Calculated properties

At the r²SCAN level, a neutral missing Se atom (v_Se) in scheelite-type CaSeO₄ (supercell size: 24 atoms) shows a net spin moment of the cell of 2 μB and a largest spin moment on one atom of 0.371 μB.
According to vdW-DF2, N at the O position (N_O) (site 1 of 5) in monoclinic Y₂GeSiO₇ (Cm, monoclinic) (substituted fraction x = 1/21) has a net spin moment of the cell of 1 μB and a largest spin moment on one atom of 0.750 μB.
According to LDA, Ta at the Zr position (Ta_Zr) in tetragonal ZrO₂ (doped with 25% tantalum) (remark: doubtful: the moment doesn't fit the electron count, so bands are partly filled on this k-mesh) has a net spin moment of the cell of 0.782 μB and a largest spin moment on one atom of 0.352 μB.
According to r2SCAN+rVV10, Sb substituting for Te (site 2 of 4) in PbSn4SeTe4 (Fmm2) (1 in 12) (remark: doubtful: the moment doesn't fit the electron count, so bands are partly filled on this k-mesh) has a net spin moment of the cell of 0.544 μB and a largest spin moment on one atom of 0.110 μB.